Calculated properties

Q: What does r2SCAN+rVV10 give for the (101) facet of Bi2S2Se (Immm) (outermost layer half a plane of Se, subsurface S)?
A: The Δz of surface Se (positive away from the slab center) is -0.03 angstrom.

Q: What does DFT (r2SCAN) give for the (0001) surface of Zr5Sn3 (P63/mcm) (ending in half a plane of Zr over Zr3Sn3)?
A: The Δz of surface Zr (positive away from the slab center) is -0.13 angstrom.

Task: estimate the DFT (r2SCAN) result for the (101) facet of In2Mg4N (I4_1/amd) (outermost layer Mg, subsurface MgN, Mg and In).
Answer: Δz of surface Mg (positive away from the slab center) -0.28 angstrom

Task: estimate the DFT (r2SCAN) result for the (101) facet of Mn3Pt (I4/mmm) (outermost layer half a plane of Mn, subsurface Mn and Pt).
Answer: Δz of surface Mn (positive away from the slab center) -0.04 angstrom

Q: What does DFT (r2SCAN) give for the (11-20) facet of Ca4IrO6 (R-3c) (outermost layer Ca2O2, subsurface Ca)?
A: The Δz of surface O (positive away from the slab center) is -0.07 angstrom and the Δz of surface Ca (positive away from the slab center) is -0.29 angstrom.

Q: What does DFT (r2SCAN) give for the (107) surface of Ba3Sr4O7 (Immm) (ending in O over Ba3Sr4O5)?
A: The Δz of surface O (positive away from the slab center) is -0.17 angstrom.

Q: What does DFT (r2SCAN) give for the (10-10) facet of Ag3F4 (P6_3/m) (outermost layer Ag, subsurface AgF2)?
A: The Δz of surface Ag (positive away from the slab center) is -0.38 angstrom.

Task: estimate the DFT (r2SCAN) result for the (110) facet of L12 Pt3Ti (Pm-3m) (outermost layer half a plane of TiPt, subsurface 2 Pt).
Answer: Δz of surface Ti (positive away from the slab center) -0.28 angstrom and Δz of surface Pt (positive away from the slab center) -0.12 angstrom

Task: estimate the r2SCAN+rVV10 result for the (100) facet of BaRbS4Ta (Pnma) (outermost layer S (out of BaS), subsurface Ba).
Answer: Δz of surface S (positive away from the slab center) -0.14 angstrom

Task: estimate the DFT (r2SCAN) result for the (100) surface of YWB4 (Pbam) (ending in B (out of YWB) over B, YW (out of YWB), B, B, B, B, YWB, B, B, YWB and B).
Answer: Δz of surface B (positive away from the slab center) -0.26 angstrom

Task: estimate the r2SCAN+rVV10 result for the (10-10) facet of HgK6Se4 (P6_3mc) (outermost layer K, subsurface 2 K).
Answer: Δz of surface K (positive away from the slab center) -0.28 angstrom

Task: estimate the r2SCAN+rVV10 result for the (40-1) surface of Nb2PdSe6 (C2/m) (ending in Se over Se, Nb, Se and Pd).
Answer: Δz of surface Se (positive away from the slab center) -0.76 angstrom

Task: estimate the DFT (r2SCAN) result for the (001) surface of FeCr2Se4 (C2/m) (ending in Se over Cr).
Answer: Δz of surface Se (positive away from the slab center) 0.01 angstrom

Task: estimate the r2SCAN+rVV10 result for the (241) facet of AuCdCsS2 (Cmme) (outermost layer S, subsurface Cs).
Answer: Δz of surface S (positive away from the slab center) -0.16 angstrom

Q: What does DFT (r2SCAN) give for the (110) surface of Mn2FeGe (F-43m) (ending in Mn2FeGe over Mn2FeGe)?
A: The Δz of surface Mn (positive away from the slab center) is 0.07 angstrom, the Δz of surface Fe (positive away from the slab center) is 0.07 angstrom and the Δz of surface Ge (positive away from the slab center) is 0.09 angstrom.

Task: estimate the DFT (r2SCAN) result for the (201) facet of C5Sc4 (Pbam) (outermost layer C, subsurface ScC).
Answer: Δz of surface C (positive away from the slab center) -0.08 angstrom

Task: estimate the DFT (r2SCAN) result for the (20-1) facet of O8P2SnSr (C2/c) (outermost layer half a plane of Sr, subsurface O).
Answer: Δz of surface Sr (positive away from the slab center) -0.75 angstrom

Task: estimate the DFT (r2SCAN) result for the (210) surface of pyrite-type ZnSe2 (Pa-3) (ending in half a plane of Zn over Se).
Answer: Δz of surface Zn (positive away from the slab center) -0.97 angstrom

Q: What does r2SCAN+rVV10 give for the (001) facet of C4H12CaO10 (P-1) (outermost layer half a plane of O, subsurface 2 H)?
A: The Δz of surface O (positive away from the slab center) is 0.13 angstrom.

Q: What does DFT (r2SCAN) give for the (10-10) facet of InRhTb (P-62m) (outermost layer Tb, subsurface Rh)?
A: The Δz of surface Tb (positive away from the slab center) is -0.24 angstrom.

Q: What does DFT (r2SCAN) give for the (103) facet of alpha-ErLiO2 (outermost layer Li, subsurface O and O)?
A: The Δz of surface Li (positive away from the slab center) is -0.49 angstrom.

Task: estimate the DFT (r2SCAN) result for the (010) surface of NdNiAl4 (Cmcm) (ending in half a plane of Al over Al).
Answer: Δz of surface Al (positive away from the slab center) -0.34 angstrom

Task: estimate the r2SCAN+U result for the (10-1) facet of CoO10P2V2 (P2_1/c) (outermost layer V, subsurface 2 O).
Answer: Δz of surface V (positive away from the slab center) -0.19 angstrom

Task: estimate the DFT (r2SCAN) result for the (001) facet of NiPTa (Pnma) (outermost layer Ni, subsurface P).
Answer: Δz of surface Ni (positive away from the slab center) -0.15 angstrom